Computed values

Compound, Symmetry, System, Method, Volume [Å³ per atom]
AgAu, Pmma, -, hybrid DFT (HSE06), 17.6
chalcopyrite MgSnP2, -, +2.4% uniaxial strain along [110], DFT (r2SCAN), 25.2